{"compound": "Si(100)-(2×1):H with one H per dimer atom", "system": "reaction TiI4 → TiI3* + I* (opening one of the surface's Si-Si bonds), 1.18 nm² cell, gas at 10 Pa", "method": "transition-state theory on HSE06-D3(BJ)//r²SCAN+rVV10", "remark": "r2SCAN+rVV10 missed its lab check on sticking probabilities; with estimated vibrations", "log10 of the rate constant from the adsorbed state in s⁻¹ at 250 °C": 0.3}
{"compound": "monoclinic HfO₂ (P21/c) alloyed with Si at 6.25% of the metal sites", "system": "clamped to the polar phase's (001) plane at +1% biaxial strain, in its own lowest orientation, one quasi-random Hf30Si2O64 cell", "method": "HSE06 on r²SCAN+rVV10 geometries", "remark": "not checked against measurements; the polar phase is strongly distorted", "top of the occupied states relative to that of the polar orthorhombic Pca2_1 film, anion-aligned [eV]": 0.02, "conduction band minimum relative to that of the polar Pca21 film (aligned at the anions) [eV]": -0.13}
{"compound": "amorphous oxide with a metal composition of In:Ga:Zn = 2:1:1", "system": "O atom (bonded to 1 In, 1 Ga and 1 Zn; 2.04 Å from the defect) at interstitial H (charge -1; as a hydroxyl; nearest metals In at 2.5 Å, In at 2.7 Å, Zn at 2.7 Å, In at 2.8 Å and Ga at 3.0 Å)", "method": "r2SCAN meta-GGA", "remark": "not checked against measurements; a learned potential made the glass; metals trap two of the electrons, and in HSE06 such forms are almost never as stable as charge +1; includes a lasting rearrangement of the glass; without the cell's charged background, about 0.2 eV higher per unit of positive charge; with the core hole its sign may differ", "initial-state O 1s core-level binding energy shift relative to the O average in the defect-free film [eV]": 0.18, "initial-state O 1s core-level binding energy shift relative to the same atom in the defect-free structure [eV]": 0.52}
{"compound": "α-cristobalite SiO₂(101) carrying 4.9 Q3 silanols per nm², with 1.2 OH per nm² exchanged for F", "system": "reaction OH(surface) + HF(g) → F(surface) + H2O(g), 1.63 nm² cell", "method": "RPBE//r²SCAN+rVV10", "remark": "not checked against measurements", "ΔEr averaged over coverage from 0 to this value [eV]": -0.43, "average ΔE of reaction over the coverage range from 0.6 per nm² to the present coverage [eV]": -0.41}
{"compound": "electron-induced loss of a singly charged fluorine cation from gas-phase GeHF₂ leaving neutral GeHF and 2 free electrons", "method": "ωB97M-V//ωB97X-D3(BJ)", "remark": "not checked against measurements", "thermodynamic energy threshold E_thr at 0 K [eV]": 21.19}
{"compound": "adsorbed CH₂NH on Si-terminated C54-TiSi₂(111)", "method": "RPBE//rev-vdW-DF2", "remark": "the same calculation in rev-vdW-DF2 missed its lab check", "adsorption energy E_ads (negative = bound) [eV]": -0.98, "formation energy relative to CH₄(g), NH₃(g) and H₂(g) [eV]": 1.48}
{"compound": "vacuum-separated ZrO₂ (011) slab containing 12 cation planes and constructed from the non-centrosymmetric orthorhombic structure (space group Pca2_1)", "system": "polar axis c, with 1 × (F⁻ added on the positive face and O replaced by F on the negative face) per 38 Å² cell", "method": "r²SCAN+rVV10", "remark": "not checked against measurements; the k-mesh can miss a band edge", "electron affinity E_vac − EC (bulk EC, surface with positive bound polarization charge) [eV]": 4.16, "electron affinity (EA) based on the bulk conduction band edge, on the face with negative polarisation charge [eV]": 2.08}
{"compound": "OH-terminated amorphous Al₂O₃ (7.2 OH nm⁻²)", "system": "reaction O-H* + InMe3 → O-InMe2* + CH4 (InMe3 = trimethylindium), 1.11 nm² cell", "method": "r²SCAN+rVV10", "remark": "one patch of a glass that a learned potential made; the slab has a lower form", "dTS(H–C) of the bond formed in the reaction [Å]": 1.44, "dTS(In–O) of the bond formed in the reaction [Å]": 3.16, "dTS(O–H) of the bond cleaved in the reaction [Å]": 1.21, "dTS(In–C) of the bond cleaved in the reaction [Å]": 2.35, "lower bound on the imaginary frequency along the reaction coordinate at the transition state [cm⁻¹]": 1012, "ΔE_ZPE of the transition state with respect to the isolated reactants [eV]": -0.05}
{"compound": "metal-insulator-metal stack of monoclinic (010) HfO₂ with (001) TiN electrodes", "system": "model's 23 Ti atoms bonded to five N and one O in the electrode in a stack", "method": "PBEsol on r²SCAN geometries", "remark": "atoms' shifts narrowly missed their lab check; one small model of the interface; the stack has a lower, rebuilt form", "average initial-state shift of the titanium 2p binding energy with respect to its mean value inside the electrode [eV]": 0.13, "lowest Ti 2p binding energy shift in the initial-state approximation, relative to the average binding energy in the electrode interior [eV]": 0.00, "highest Ti 2p binding energy shift in the initial-state approximation, relative to the average binding energy in the electrode interior [eV]": 0.49}
{"compound": "Σ39 (752)[-111] symmetric tilt grain boundary in fcc Rh", "method": "RPBE", "remark": "the same calculation in r2SCAN missed its lab check", "grain boundary formation energy [J/m²]": 1.416}
{"compound": "one Pb atom on free-standing pristine monolayer GaSe", "method": "rev-vdW-DF2 on r²SCAN+rVV10 geometries", "remark": "the same calculation in r2SCAN+rVV10 missed its lab check", "binding strength at the deepest site, measured from the isolated atom (positive if bound) [eV]": 0.86}
{"compound": "dissociative attachment process e + SnF₃Br → Br + SnF₃⁻ in the gas phase", "method": "ωB97M-V//ωB97X-D3(BJ)", "remark": "not checked against measurements", "thermodynamic energy threshold E_thr at 0 K [eV]": -1.17}
{"compound": "addition of H₂O to [GeF₂(OH)₃]⁻ with loss of H⁺ to form [GeF₂(OH)₄]²⁻ in aqueous media", "method": "r²SCAN-D4/SMD//B3LYP-D4 with 12 explicit outer waters", "remark": "the same calculation in ωB97M-V/SMD missed its lab check; the method's mean absolute error on like measurements is 2.6 log units", "negative base-10 logarithm of the acid dissociation constant at 25 °C": 7.5}
{"compound": "zinc-blende GaAs", "space_group": "F-43m", "system": "C on As's site next to a vacancy of As, charge 0", "method": "r2SCAN meta-GGA", "net atomic charge from Bader analysis for one As atom 5.4 Å from the center of the defect [e]": -0.66, "net atomic charge from Bader analysis for one Ga atom 5.9 Å from the center of the defect [e]": 0.66, "net atomic charge from Bader analysis for one As atom 5.9 Å from the center of the defect [e]": -0.67, "net atomic charge from Bader analysis for one Ga atom 6.6 Å from the center of the defect [e]": 0.66}
{"compound": "OH-terminated amorphous HfO₂ (6.7 OH nm⁻²)", "system": "reaction O-H* + HfCp(NMe2)3 → O-Hf(C5H5)(NMe2)2* + HNMe2 (HfCp(NMe2)3 = (cyclopentadienyl)tris(dimethylamido)hafnium) at a full inhibitor layer of 1,3-dimethylimidazol-2-ylidene (bound by IMe + H* → C5H9N2*; 0.8 per nm²), 1.19 nm² cell, gas at 10 Pa", "method": "transition-state theory on ωB97M-V//r²SCAN+rVV10", "remark": "not checked against measurements; from a constrained structure, not a true saddle; one patch of a glass that a learned potential made; the rate leaves out the wait in a deeper state, so may be far too fast; the top may be a constrained point on the way into the layer; with estimated vibrations", "log10 of the net turnover frequency in s⁻¹ at 150 °C, neglecting competing reactions": 4.0, "log10 of the net turnover frequency in s⁻¹ at 250 °C, neglecting competing reactions": 2.3, "log10 of the net turnover frequency in s⁻¹ at 350 °C, neglecting competing reactions": 0.8}
{"compound": "(100)-oriented β-ZrF₄ surface", "system": "reaction Zr* + 4 F* + 3 SiI4(g) → Zr vacancy + ZrFI3(g) + 3 SiFI3(g) at a top Zr atom (originally bonded to 6 F), 1.54 nm² cell", "method": "rev-vdW-DF2//r²SCAN+rVV10", "remark": "r2SCAN+rVV10 missed its lab check on which materials etch", "overall reaction energy per removed atom [eV]": 2.10}
{"compound": "aqueous half-reaction [CrF(H2O)5]²⁺ + e⁻ ⇌ [CrF(H2O)5]⁺", "method": "ωB97M-V/SMD//B3LYP-D4 with 12 explicit outer waters", "remark": "the method's mean absolute error on like measurements is 0.19 V", "standard reduction potential on the SHE scale [V]": -0.46}
{"compound": "two-atom system of uncharged O and Au in free space", "system": "lowest electronic state found, relative to the separate atoms", "method": "scalar-relativistic LDA", "remark": "not checked against measurements", "potential energy of interaction with the atoms 0.5 Å apart [eV]": 957.7, "potential energy of interaction with the atoms 0.6 Å apart [eV]": 520.8, "potential energy of interaction with the atoms 0.7 Å apart [eV]": 291.7, "potential energy of interaction with the atoms 0.8 Å apart [eV]": 168.6, "potential energy of interaction with the atoms 0.9 Å apart [eV]": 99.08, "potential energy of interaction with the atoms 1 Å apart [eV]": 57.81}
{"compound": "wurtzite AlN alloyed with Sb at 33.3% of the cation sites", "system": "stress-free, one quasi-random Al32Sb16N48 cell", "method": "r²SCAN+rVV10", "remark": "this method missed its lab check; the gap is narrow, which makes responses unsure; linear only in small fields; functionals disagree widely", "kt2 (electromechanical coupling) [%]": 1.2}
{"compound": "bare Ru(0001)", "system": "reaction CHO2* + H2 → HCOOH + H* at a full inhibitor layer of HCOOH (bound by HCOOH → CHO2* + ½ H2; 7.6 per nm²), 1.57 nm² cell, gas at 10 Pa", "method": "transition-state theory on optB88-vdW//r²SCAN+rVV10", "remark": "r2SCAN+rVV10 missed its lab check on layers' densities and losses", "activation energy for reaction out of the adsorbed state from the Arrhenius equation at 250 °C [eV]": 0.84, "log10 of the rate constant from the adsorbed state in s⁻¹ at 250 °C": 4.4, "log10(k_rev/s⁻¹) at 250 °C": 11.7, "log10 of the reaction probability at 250 °C": -10.1}
{"compound": "aqueous cleavage of the Si-N bond of Si(NH2)3-N(SiH3)2 (a cluster model of silicon nitride) by water (helped by NH4⁺)", "system": "3 further explicit waters, etchant at 1 mol/L, associative path", "method": "ωB97M-V/C-PCM//B3LYP-D4", "remark": "this method missed its lab check; in ωB97M-V/SMD it lies below a neighboring minimum, so is no barrier from that side", "Gibbs energy of the hydrogen-transfer transition state TS5 referenced to infinitely separated reactants at 25 °C [kJ mol⁻¹]": 33.3}
{"compound": "perovskite-type SrTiO₃ in which barium replaces 3 of the strontium atoms in 4 formula units", "system": "lowest arrangement found, (001) film at -1% biaxial strain, space group Pm", "method": "r²SCAN+rVV10", "remark": "not checked against measurements; functionals give different space groups; for one orientation of the dopants", "energy of the strained cell relative to the stress-free cell [meV per formula unit]": 5.8, "avg. in-plane stress (tensile +, compressive −) [GPa]": -1.5}
{"compound": "gas-phase reaction MoOCl → MoCl + O", "method": "a collision-limit estimate on PBE0-D3(BJ) with Lindemann falloff", "remark": "not checked against measurements", "upper bound on the rate constant as log10(k/s⁻¹), 300 °C, 100 Pa N₂": -42.5}
{"compound": "gaseous RuF5", "method": "r²SCAN-D4//PBE0-D3(BJ)", "ΔE(BS doublet − quartet) [kJ mol⁻¹]": 60.0}
{"compound": "gas-phase dissociative ionization e⁻ + GeMe2I → GeMeI⁺ + CH3 + 2 e⁻", "method": "B2GP-PLYP-D3(BJ)//ωB97X-D3(BJ)", "remark": "not checked against measurements", "thermodynamic energy threshold E_thr at 0 K [eV]": 10.10}
{"compound": "LiRhGa2", "space_group": "Fm-3m", "method": "r²SCAN + SOC + Boltzmann transport", "remark": "the same calculation in r2SCAN missed its lab check", "λ_mfp at 295 K, from ρλ/ρe-ph [nm]": 4.87, "current-weighted mean electron scattering length λ_mfp at 295 K [nm]": 5.15}
{"compound": "gaseous Nb(OEt)5⁺", "system": "doublet, cation of: pentaethoxoniobium", "method": "ωB97X-D3(BJ)", "smallest niobium–oxygen internuclear separation (central atom to ligand) [Å]": 1.824, "longest Nb(center)–O(ligand) distance [Å]": 2.345, "minimum O-Nb-O angle [degrees]": 78, "θ_max(O–Nb–O) [degrees]": 179}
{"compound": "gas-phase dissociative electron attachment e⁻ + SnF(dmamp) → SnF⁻ + dmamp", "system": "dmamp: 1-dimethylamino-2-methyl-2-propoxo", "method": "PBE0-D3(BJ)//ωB97X-D3(BJ)", "remark": "not checked against measurements", "thermodynamic energy threshold E_thr at 0 K [eV]": 2.93}
{"compound": "amorphous InGaZnO4", "system": "O atom (bonded to 1 In, 1 Ga and 1 Zn; 1.78 Å from the defect) at interstitial H (charge -1; as a hydroxyl; nearest metals Zn at 2.4 Å, Ga at 2.7 Å, In at 2.8 Å, In at 2.9 Å and Zn at 3.3 Å)", "method": "r2SCAN meta-GGA", "remark": "not checked against measurements; a learned potential made the glass; metals trap two of the electrons, and in HSE06 such forms are almost never as stable as charge +1; includes a lasting rearrangement of the glass; without the cell's charged background, about 0.2 eV higher per unit of positive charge; with the core hole its sign may differ", "initial-state O 1s core-level binding energy shift relative to the O average in the defect-free film [eV]": 0.00, "initial-state O 1s core-level binding energy shift relative to the same atom in the defect-free structure [eV]": 0.03}
{"compound": "amorphous oxide with a metal composition of In:Ga:Zn = 4:1:1", "system": "O atom (bonded to 2 In and 1 Ga; 2.71 Å from the defect) at an O vacancy holding one H (charge +1; as H on metal; the missing O was bonded to 2 In, 1 Ga and 1 Zn; nearest metals Ga at 2.0 Å, Zn at 2.2 Å, In at 2.4 Å, In at 2.6 Å and In at 2.8 Å)", "method": "LAK on r²SCAN geometries", "remark": "such values missed their lab check; a learned potential made the glass", "oxygen-17 quadrupolar coupling C_Q [MHz]": 4.71}
{"compound": "conversion of HCl and SiF(NHSiH₃)₃ to SiFCl(NHSiH₃)₂ and SiH₃(NH₂) in an aqueous medium", "system": "undissociated molecules at 1 mol/L in pure water, no explicit solvent", "method": "r²SCAN-D4/SMD//B3LYP-D4", "remark": "checked against only a few measurements", "free-energy change ΔG from reactants to products at 25 °C [kJ mol⁻¹]": -25.6}
{"compound": "the reaction CHOH* → HCO* + H* on N/Ti-terminated TiN(100)", "method": "r²SCAN+rVV10//rev-vdW-DF2", "remark": "the same calculation in rev-vdW-DF2 missed its lab check", "barrier height from the adsorbed reactant to the transition state [eV]": 0.51}